First-principles data

r²SCAN gives cubic Ba4MnPa3O12 in Im-3m, no. 229 a Ba 5d contribution to N(EF) in states per eV per Ba atom of 0.12, a Mn 3d contribution to N(EF) in states per eV per Mn atom of 0.001, a Pa 6d contribution to N(EF) in states per eV per Pa atom of 0.004, a Pa 5f contribution to N(EF) in states per eV per Pa atom of 4.13 and an O 2p contribution to N(EF) in states per eV per O atom of 0.004.
r²SCAN predicts that tetragonal Hf2Ni2Ag in P4/mbm, no. 127 has a Hf 5d contribution to N(EF) in states per eV per Hf atom of 0.85, a Ni 3d contribution to N(EF) in states per eV per Ni atom of 0.32 and an Ag 4d contribution to N(EF) in states per eV per Ag atom of 0.081.
r²SCAN predicts that orthorhombic Hf3Rh2Si3 in Cmcm, no. 63 has a Hf 5d contribution to N(EF) in states per eV per Hf atom of 0.80, a Rh 4d contribution to N(EF) in states per eV per Rh atom of 0.58 and a Si 3p contribution to N(EF) in states per eV per Si atom of 0.19.
r²SCAN predicts that monoclinic V2W3Al in C2/m, no. 12 has a V 3d contribution to N(EF) in states per eV per V atom of 0.98, a W 5d contribution to N(EF) in states per eV per W atom of 0.50 and an Al 3p contribution to N(EF) in states per eV per Al atom of 0.24.
r²SCAN+U gives KCu4F8 in C2/m a Cu 3d contribution to N(EF) in states per eV per Cu atom of 2.63 and a F 2p contribution to N(EF) in states per eV per F atom of 0.26.
r²SCAN+rVV10 gives monoclinic CoNb2Se6 in C2/m, no. 12 a Co 3d contribution to N(EF) in states per eV per Co atom of 0.29, a Nb 4d contribution to N(EF) in states per eV per Nb atom of 0.16 and a Se 4p contribution to N(EF) in states per eV per Se atom of 0.078.
r²SCAN gives La5Ge2C2 in Pbam a La 5d contribution to N(EF) in states per eV per La atom of 0.20, a La 4f contribution to N(EF) in states per eV per La atom of 0.032, a Ge 4s contribution to N(EF) in states per eV per Ge atom of 0.002, a Ge 4p contribution to N(EF) in states per eV per Ge atom of 0.080 and a C 2p contribution to N(EF) in states per eV per C atom of 0.050.
r²SCAN predicts that orthorhombic Ca2Pt3Sn5 in Pnma, no. 62 has a Ca 3d contribution to N(EF) in states per eV per Ca atom of 0.20, a Pt 5d contribution to N(EF) in states per eV per Pt atom of 0.15, a Sn 5s contribution to N(EF) in states per eV per Sn atom of 0.050 and a Sn 5p contribution to N(EF) in states per eV per Sn atom of 0.26.
r²SCAN gives CaY2Mg5 in I4/mmm a Ca 3d contribution to N(EF) in states per eV per Ca atom of 1.02 and an Y 4d contribution to N(EF) in states per eV per Y atom of 1.16.
r²SCAN gives Ba2Ag3Zn4Al in P-4m2 a Ba 5d contribution to N(EF) in states per eV per Ba atom of 0.91, an Ag 4d contribution to N(EF) in states per eV per Ag atom of 0.039, a Zn 3d contribution to N(EF) in states per eV per Zn atom of 0.006 and an Al 3p contribution to N(EF) in states per eV per Al atom of 0.73.
r²SCAN gives monoclinic Zr2CO in C2/c, no. 15 a Zr 4d contribution to N(EF) in states per eV per Zr atom of 0.49, a C 2p contribution to N(EF) in states per eV per C atom of 0.080 and an O 2p contribution to N(EF) in states per eV per O atom of 0.078.
r²SCAN predicts that HfPd3Pt4 in Immm has a Hf 5d contribution to N(EF) in states per eV per Hf atom of 0.12, a Pd 4d contribution to N(EF) in states per eV per Pd atom of 0.44 and a Pt 5d contribution to N(EF) in states per eV per Pt atom of 0.72.
r²SCAN gives rhombohedral TiAgB in R3m, no. 160 a Ti 3d contribution to N(EF) in states per eV per Ti atom of 0.94, an Ag 4d contribution to N(EF) in states per eV per Ag atom of 0.069 and a B 2p contribution to N(EF) in states per eV per B atom of 0.045.
r²SCAN predicts that tetragonal Mn2Pd9Cu in P4/mmm, no. 123 has a Mn 3d contribution to N(EF) in states per eV per Mn atom of 0.15, a Pd 4d contribution to N(EF) in states per eV per Pd atom of 0.97 and a Cu 3d contribution to N(EF) in states per eV per Cu atom of 0.15.
r²SCAN gives Y2Rh5Zn2In in P4/mbm an Y 4d contribution to N(EF) in states per eV per Y atom of 0.41, a Rh 4d contribution to N(EF) in states per eV per Rh atom of 0.60, a Zn 3d contribution to N(EF) in states per eV per Zn atom of 0.017, an In 5s contribution to N(EF) in states per eV per In atom of 0.055 and an In 5p contribution to N(EF) in states per eV per In atom of 0.47.
r²SCAN+rVV10 predicts that monoclinic In2Hf3Se6 in C2/m, no. 12 has an In 5s contribution to N(EF) in states per eV per In atom of 0.023, an In 5p contribution to N(EF) in states per eV per In atom of 0.19, a Hf 5d contribution to N(EF) in states per eV per Hf atom of 0.89 and a Se 4p contribution to N(EF) in states per eV per Se atom of 0.087.
r²SCAN predicts that Sc3Pd2 in P4/mbm has a Sc 3d contribution to N(EF) in states per eV per Sc atom of 0.82 and a Pd 4d contribution to N(EF) in states per eV per Pd atom of 0.10.
r²SCAN predicts that ZrRh2Ir in P4/mmm has a Zr 4d contribution to N(EF) in states per eV per Zr atom of 0.51, a Rh 4d contribution to N(EF) in states per eV per Rh atom of 0.60 and an Ir 5d contribution to N(EF) in states per eV per Ir atom of 0.70.
r²SCAN predicts that tetragonal VWCr in I4mm, no. 107 has a V 3d contribution to N(EF) in states per eV per V atom of 0.40, a W 5d contribution to N(EF) in states per eV per W atom of 0.23 and a Cr 3d contribution to N(EF) in states per eV per Cr atom of 0.32.
r²SCAN predicts that orthorhombic HoCoSi in Pnma, no. 62 has a Ho 5d contribution to N(EF) in states per eV per Ho atom of 0.60, a Co 3d contribution to N(EF) in states per eV per Co atom of 0.83 and a Si 3p contribution to N(EF) in states per eV per Si atom of 0.39.
r²SCAN gives orthorhombic Sr3Pt2Ga3 in Cmcm, no. 63 a Sr 4d contribution to N(EF) in states per eV per Sr atom of 0.37, a Pt 5d contribution to N(EF) in states per eV per Pt atom of 0.23, a Ga 4s contribution to N(EF) in states per eV per Ga atom of 0.038 and a Ga 4p contribution to N(EF) in states per eV per Ga atom of 0.69.
r²SCAN predicts that tetragonal Sr2MgCu4Zn3 in P-4m2, no. 115 has a Sr 4d contribution to N(EF) in states per eV per Sr atom of 0.65, a Cu 3d contribution to N(EF) in states per eV per Cu atom of 0.062 and a Zn 3d contribution to N(EF) in states per eV per Zn atom of 0.006.
r²SCAN predicts that hexagonal NbIrAl in P-62m, no. 189 has a Nb 4d contribution to N(EF) in states per eV per Nb atom of 0.64, an Ir 5d contribution to N(EF) in states per eV per Ir atom of 0.32 and an Al 3p contribution to N(EF) in states per eV per Al atom of 0.20.
r²SCAN predicts that orthorhombic Pd2Ag5Ga in Pbam, no. 55 has a Pd 4d contribution to N(EF) in states per eV per Pd atom of 0.26, an Ag 4d contribution to N(EF) in states per eV per Ag atom of 0.043, a Ga 4s contribution to N(EF) in states per eV per Ga atom of 0.11 and a Ga 4p contribution to N(EF) in states per eV per Ga atom of 0.54.